According to hybrid DFT (HSE06), CsKSe3 (Cmc21) has a theoretical VBM–CBM gap of 1.68 eV. According to r2SCAN+SOC, the zinc-blende TlBi(110) surface (film thickness 9.7 Å) has a theoretical VBM–CBM gap of 0.00 eV. At the PBEsol+D3 level, the (11-20) surface of MgZnO2 (R3m) (8.2 Å film) shows a theoretical VBM–CBM gap of 1.91 eV. When Mg0.5Zn0.5O (alloy) is measured, the band gap is 4.5 eV (film, metastable solid solution). At the hybrid DFT (HSE06) level, the Te2GeO6(010) surface (P21/c) (film thickness 13.8 Å) shows a theoretical VBM–CBM gap of 3.88 eV. At the r2SCAN+D3(BJ) level, a two-dimensional crystal of NbWSe4 (Cm) (1L nanosheet) shows a theoretical VBM–CBM gap of 0.00 eV. At the DFT (LDA) level, the ordered Mg0.5Cd0.5S(11-20) surface (R3m) (film thickness 8.1 Å) shows a theoretical VBM–CBM gap of 2.22 eV. At the r2SCANh level, the Pb3STe2(100) surface (I4/mmm) (film thickness 8.9 Å) shows a theoretical VBM–CBM gap of 1.29 eV. According to revTPSS, Ga2Al2P3N (Fmm2) has a theoretical VBM–CBM gap of 1.11 eV.